Calculated properties

Within RPBE//r2SCAN+rVV10, the reaction Ti(NMe2)2* + F* + Ga(NMe2)3(g) → Ti(NMe2)3* + GaF(NMe2)2(g) at a top Ti atom (originally bonded to 4 O and 2 F) on fluorinated anatase TiO2(101) at 10.3 F/nm² (surface unit cell of 1.16 nm²) (remark: not checked against measurements; a state may be metastable) is found to have a reaction energy of the ligand's uptake of 0.50 eV.